DFT results

PBE run on ordered W0.5Mo0.5Al5 (#149), Mo_{Al}^0 (site 2 of 5), 48 atoms per supercell finished: electronic density of states near the Fermi level (within about 0.4 eV) = 0.268 states/eV per atom
GFN1-xTB (tight binding) run on ordered Ge0.5Si4.5C (#156), As_{Si} (site 2 of 9), 11.1% As substitution finished: electronic density of states near the Fermi level (within about 0.4 eV) = 0.245 states/eV per atom
RPBE run on Sn3Ge4C3 (Cm) finished: electronic density of states near the Fermi level (within about 0.4 eV) = 0.185 states/eV per atom
r2SCAN run on ZrCuSi2 (#129), As_{Si} (4-fold site), -1% biaxial strain in the (001) plane (indexed on the ordered cell), 1 in 16 finished: electronic density of states near the Fermi level (within about 0.4 eV) = 0.280 states/eV per atom
LDA run on InGa2As2Sb (P3m1), Te substituting for As (next to 1 Ga and 3 In), 25% Te finished: electronic density of states near the Fermi level (within about 0.4 eV) = 0.263 states/eV per atom
WC run on MoTaSTe3 (P3m1) (remark: doubtful) finished: electronic density of states near the Fermi level (within about 0.4 eV) = 0.488 states/eV per atom
LDA run on FeNi (Pm-3m) finished: electronic density of states near the Fermi level (within about 0.4 eV) = 1.548 states/eV per atom, spin polarization near the Fermi level = -73.23 %, maximum atom-resolved spin moment = 2.517 μB; vs measured: Fe0.5Ni0.5 (alloy, Fm-3m): ordered moment = 2.54 μB (single crystal, for Fe, 300 K, disordered, neutron scattering)
PBEsol run on ordered Ta0.5Nb0.5N (#25) finished: electronic density of states near the Fermi level (within about 0.4 eV) = 0.093 states/eV per atom, isotropic shear modulus μ (Hill approximation) = 243.3 GPa, modulus of elasticity (Hill average) = 593.0 GPa, VRH Poisson's ratio = 0.219
PBEsol run on WTiSi2 (#25) finished: electronic density of states near the Fermi level (within about 0.4 eV) = 0.433 states/eV per atom
PBEsol run on TiNbRu4Al2 (#166), Ru_{Al}^0, 32 atoms per supercell finished: electronic density of states near the Fermi level (within about 0.4 eV) = 0.417 states/eV per atom
WC run on CaF2-type cobalt disilicide, Al_{Co}, 1 of 8 replaced finished: electronic density of states near the Fermi level (within about 0.4 eV) = 0.259 states/eV per atom
r2SCAN run on NiCo2S4 (I41/amd) finished: electronic density of states near the Fermi level (within about 0.4 eV) = 0.496 states/eV per atom
PBEsol run on TiCo2Al (P4/mmm), neutral Al vacancy, 32-atom cell finished: electronic density of states near the Fermi level (within about 0.4 eV) = 0.603 states/eV per atom
PBEsol run on α-tin, Cu_{i}^0, 32 atoms per supercell finished: electronic density of states near the Fermi level (within about 0.4 eV) = 0.157 states/eV per atom
LDA run on dizirconium silicide (#140) finished: electronic density of states near the Fermi level (within about 0.4 eV) = 0.578 states/eV per atom
revPBE run on Rb2CrF6 (#225) (remark: doubtful) finished: electronic density of states near the Fermi level (within about 0.4 eV) = 0.426 states/eV per atom, spin polarization near the Fermi level = 100 %
WC run on CdNi2O4 (#227) finished: electronic density of states near the Fermi level (within about 0.4 eV) = 0.509 states/eV per atom, spin polarization near the Fermi level = 76.36 %, maximum atom-resolved spin moment = 0.741 μB
PBE run on WReO6 (#123) finished: electronic density of states near the Fermi level (within about 0.4 eV) = 0.164 states/eV per atom
PBEsol run on Ag2MnSiO4 (P-3m1), under +3% of biaxial strain in the (0001) plane (on the ordered crystal's own axes) finished: electronic density of states near the Fermi level (within about 0.4 eV) = 0.224 states/eV per atom, spin polarization near the Fermi level = -56.62 %, maximum atom-resolved spin moment = 2.649 μB
r2SCAN+rVV10 run on TaMo3S8 (#187) finished: electronic density of states near the Fermi level (within about 0.4 eV) = 0.167 states/eV per atom
r2SCAN run on Hf (Fm-3m), neutral Hf vacancy, 27-atom cell finished: electronic density of states near the Fermi level (within about 0.4 eV) = 1.294 states/eV per atom
AM05 run on diiron phosphide (#129), Mn_{Fe} (13-fold site), 25% Mn substitution finished: electronic density of states near the Fermi level (within about 0.4 eV) = 1.019 states/eV per atom, spin polarization near the Fermi level = -46.20 %, net spin magnetic moment per cell = 6.688 μB, maximum atom-resolved spin moment = 2.756 μB
r2SCAN run on MnSe2 (Pa-3), neutral Mn vacancy, 24-atom cell finished: electronic density of states near the Fermi level (within about 0.4 eV) = 0.561 states/eV per atom, spin polarization near the Fermi level = -17.19 %, net spin magnetic moment per cell = 17.17 μB, maximum atom-resolved spin moment = 3.522 μB
PBEsol run on Hf2ZrC3 (#12) finished: electronic density of states near the Fermi level (within about 0.4 eV) = 0.153 states/eV per atom
rSCAN run on Ga3AsSb2 (#156), Vac_{As}^0, in-plane biaxial strain of +3%, (0001) orientation (pseudocubic {111}), 24-atom simulation cell (remark: doubtful) finished: electronic density of states near the Fermi level (within about 0.4 eV) = 0.149 states/eV per atom
PBEsol run on ZrW3Te8 (#6) finished: electronic density of states near the Fermi level (within about 0.4 eV) = 0.477 states/eV per atom
PBEsol run on NiAs-type scandium monotelluride, Ti_{Sc}, (0001)-oriented, in-plane biaxial strain of +1%, 1 of 18 sites doped finished: electronic density of states near the Fermi level (within about 0.4 eV) = 0.761 states/eV per atom, spin polarization near the Fermi level = 2.96 %, net spin magnetic moment per cell = 1.351 μB, maximum atom-resolved spin moment = 1.040 μB
LDA run on ordered Sn0.25Si0.25Ge0.5 (#156) finished: electronic density of states near the Fermi level (within about 0.4 eV) = 0.091 states/eV per atom
PBEsol run on tungsten mononitride (#194) finished: electronic density of states near the Fermi level (within about 0.4 eV) = 0.344 states/eV per atom
RPBE run on Nb4NiSi (#124) finished: electronic density of states near the Fermi level (within about 0.4 eV) = 0.854 states/eV per atom
LDA run on ordered NbWS2.5Se1.5 (#156) finished: electronic density of states near the Fermi level (within about 0.4 eV) = 0.372 states/eV per atom
PBEsol run on HfSnS2Se2, Sn_{S}^0 in a sheet, 36 atoms per supercell finished: electronic density of states near the Fermi level (within about 0.4 eV) = 0.120 states/eV per atom